{"compound": "K3 O6 Te2 Tl1", "space_group": "P-3", "method": "r2SCAN+rVV10", "formation energy from the elements [eV per atom]": -1.50}
{"compound": "Li2TiF6", "space_group": "P42/mnm", "method": "DFT-HSE06", "formation energy from the elements [eV per atom]": -3.40}
{"compound": "Lu3AlO6", "space_group": "Cmc21", "method": "DFT-r2SCAN", "formation energy from the elements [eV per atom]": -3.71}
{"compound": "Ag1 Al3 Tb1", "space_group": "I-4m2", "method": "r2SCAN+rVV10", "formation energy from the elements [eV per atom]": -0.39}
{"compound": "Rb4OI2", "space_group": "I4/mmm", "method": "DFT-r2SCAN", "formation energy from the elements [eV per atom]": -1.48}
{"compound": "In12 O28 Os1 V3", "space_group": "Imm2", "method": "DFT-r2SCAN", "formation energy from the elements [eV per atom]": -1.91}
{"compound": "Cu2CoO4", "space_group": "Fd-3m", "method": "r2SCAN+U+rVV10", "formation energy from the elements [eV per atom]": -0.82}
{"compound": "As1 Co1 Hf1", "space_group": "Pnma", "method": "DFT-PBEsol", "formation energy from the elements [eV per atom]": -0.89}
{"compound": "Bi1 S1 Sc2", "space_group": "R-3m", "method": "r2SCAN+rVV10", "formation energy from the elements [eV per atom]": -1.43}
{"compound": "Be3 Fe1", "space_group": "Pm-3m", "method": "DFT-r2SCAN", "formation energy from the elements [eV per atom]": -0.16}
{"compound": "AgAsO3", "space_group": "P-1", "method": "DFT-r2SCAN", "formation energy from the elements [eV per atom]": -0.93}
{"compound": "Ba11 O16 Pd1 Sr4", "space_group": "I4/mmm", "method": "DFT-PBEsol", "formation energy from the elements [eV per atom]": -2.43}
{"compound": "hatchite (TlAgPbAs2S5)", "method": "r2SCAN+rVV10", "formation energy from the elements [eV per atom]": -0.35}
{"compound": "Cu1 O6 Ta1 Te1", "space_group": "C2/m", "system": "no spin", "method": "DFT-HSE06", "formation energy from the elements [eV per atom]": -1.43}
{"compound": "In1 Nd2 Te1", "space_group": "Cmcm", "method": "DFT-r2SCAN", "formation energy from the elements [eV per atom]": -1.20}
{"compound": "Ga2 Pd1 Y1", "space_group": "Cmcm", "method": "DFT-r2SCAN", "formation energy from the elements [eV per atom]": -0.86}